| Compound | System | Method | Remark | Result |
|---|---|---|---|---|
| H-passivated Si(001)-(2×1) | reaction H* + H* → H2(g) (recombinative desorption; both atoms leave one Ge atom) with both atoms from the first of two neighbouring top atoms that aren't dimerised (GeH-H and GeH-H), periodic surface cell, 2.36 nm² | ωB97M-V//r2SCAN+rVV10 with a CCSD(T) cluster correction | r2SCAN+rVV10 missed its lab check on barriers | activation barrier 1.80 eV; reverse barrier (from the adsorbed products) 0.46 eV |
| α-cristobalite SiO2(101) slab terminated by 4.9 single Si–OH groups per nm² of surface | etch step (*O)3Si(OCH3) + HCl(g) → (*O)3SiCl + CH3OH(g) (HCl replacing OCH3), supercell cross-section 1.63 nm² | rev-vdW-DF2//r2SCAN+rVV10 | r2SCAN+rVV10 missed its lab check on barriers | activation barrier (from the adsorbed state) 1.17 eV; transition-state energy (relative to the separated reactants) 0.72 eV; reverse barrier (from the adsorbed products) 0.77 eV |
| amorphous Si3N4 with 4.3 NH2 and 4.3 NH per 100 Å² of surface | reaction N-H* + Hf(NEtMe)4 → N-Hf(NEtMe)3* + HNEtMe (Hf(NEtMe)4 = tetrakis(ethylmethylamido)hafnium) at a full inhibitor layer of acetylacetone (enol) (bound by Hacac + NH2* → C5H7O2* + NH3; 3.4 per nm²), less one molecule per cell,, simulation cell cross-section 1.16 nm² | HSE06-D3(BJ)//r2SCAN+rVV10 | not checked against measurements; crowded by its periodic images; from a constrained structure, not a true saddle; its edge-sharing tetrahedra may be unusually reactive; one patch of a glass that a learned potential made; the slab has a lower form | activation barrier (from the adsorbed state) 2.70 eV |
| Si0.5Ge0.5(100)-(2×1), with one Cl on each dimer atom | etch step (*Si)SiCl3 + *Ge-Cl → *Si-*Ge + SiCl4(g), where the two that stay were already bonded before the step (SiCl4 leaving, with a neighbour's Cl; once the site has reacted with 2 HCl), 1.22 nm^2 surface supercell | HSE06-D3(BJ)//r2SCAN+rVV10 with a ωB97M-V cluster correction | r2SCAN+rVV10 missed its lab check on barriers; includes the strain of a crowded layer; one random arrangement of the alloy | activation barrier 1.43 eV; reverse barrier (from the adsorbed products) 1.10 eV |